Simulation summary

mBEEF gives LaLu3O4Bi4S8 (I4mm) (remark: doubtful: it includes the strain energy of another functional's geometry) a heat of formation of -1.8 eV per atom. r2SCAN predicts that Co2PdSe4 (C2/m) has a heat of formation of -0.3 eV per atom. GAM predicts that HfTaSe₂Te₂ (Cm, monoclinic) (remark: doubtful: it includes the strain energy of another functional's geometry) has a heat of formation of -0.3 eV per atom. HSE06 predicts that MgScCu₂Ga₂ (P3̄m1, trigonal) (remark: doubtful: it includes the strain energy of another functional's geometry) has a heat of formation of -0.4 eV per atom.